Computed values

| Compound | Case | Theory | Remark | Quadrupole coupling C_Q of ⁶⁷Zn [MHz] |
|---|---|---|---|---|
| amorphous InGaZnO4 (cooled at 3 K/ps) | Zn atom (bonded to 4 O; 3.66 Å from the defect) at interstitial H (charge -1; as a hydroxyl; nearest metals Ga at 2.6 Å, Ga at 2.6 Å, Zn at 3.1 Å, Zn at 3.1 Å and Zn at 3.2 Å) | LAK on r2SCAN geometries | such values missed their lab check; a learned potential made the glass; metals trap two of the electrons, and in HSE06 such forms are almost never as stable as charge +1; includes a lasting rearrangement of the glass | 9.1 |